First-principles data

Crystal  Space group  Functional  Result
Rb3LiPu2O6  No. 12  HSE  theoretical energy gap 2.63 eV
Zr2Ru5GeSi2  No. 127  r²SCAN  ⟨ε2^inter⟩ (800–2500 nm) 15
CuNiP2O7  No. 2  r²SCAN+U shifted to the HSE06 gap  energy at which direct absorption first reaches 1 per micrometre 3.97 eV; theoretical absorption threshold measured from the band-gap energy 0.04 eV; energy at which direct absorption first reaches 10 per micrometre 4.22 eV; optical absorption coefficient for vertical transitions at a wavelength of 589 nm 0.00 per μm; ideal solar cell efficiency η (thickness L = 0.5 μm, direct absorption) 0.0 %
CsHgAsSe3  No. 14  r²SCAN+rVV10 shifted to the HSE06 gap  theoretical absorption threshold measured from the band-gap energy 0.12 eV; energy at which direct absorption first reaches 10 per micrometre 2.76 eV; optical absorption coefficient for vertical transitions at a wavelength of 589 nm 0.00 per μm; ideal solar cell efficiency η (thickness L = 0.5 μm, direct absorption) 14.1 %
C12H32N2O20P4Sn6  No. 2  r²SCAN+rVV10  Sn 5p orbital occupancy per atom 1.2; band center ε_5p − E_VBM of occupied Sn states -2.92 eV; C 2p orbital occupancy per atom 3.0; band center ε_2p − E_VBM of occupied C states -5.42 eV; P 3p orbital occupancy per atom 1.1; band center ε_3p − E_VBM of occupied P states -5.93 eV
Ca2Ir2Zn3  C2/m  r²SCAN  plasma energy ħω_p 3.98 eV; square root of the mean-square Fermi velocity 5.06 ×10⁵ m/s; electrical resistivity times electron MFP 16.7 ×10⁻¹⁶ Ω m²; lowest plasma frequency ωp 2.77 eV; maximum Drude plasma frequency 4.92 eV; resistivity scaling figure of merit ρλ for the best axis 12.5 ×10⁻¹⁶ Ω m²
Ti6SnSb  No. 200  r²SCAN  unscreened plasma energy of the conduction electrons 2.75 eV; lowest plasmon energy ħω_pl 17.02 eV; Q_LSP (−ε′/ε″) at 633 nm 0.06; solar absorptivity of the opaque material 44 %; T_lum (film thickness 10 nm) 25 %; ⟨ε2^inter⟩ (800–2500 nm) 37
C12H6N4  No. 14  r²SCAN+rVV10  C–H nearest-neighbor distance 1.08 Å; C–N nearest-neighbor distance 1.16 Å